DFT results

crystal; symmetry; system; method; lattice constant a [Å]; mean distance from the doped site to its 12 nearest neighbours [Å]; change in volume per atom [%]
K3TeH; Pm-3m, No. 221; Bi_Te, on 1 of 8 sublattice sites; DFT (r2SCAN); 5.360; 3.835; 1.207